HSE06+D3 gives C3H9ClSi (P21/m) (at 2 GPa) a longest H bond length in the first coordination shell of 1.090 angstrom and a ΔV/V of -14.95 %.